Calculated properties

PBEsol predicts that the MgZn₂O₃ (100) surface [Cmc2₁, no. 36] (film 4.9 angstroms in thickness) has a surface energy of 1.12 J/m2.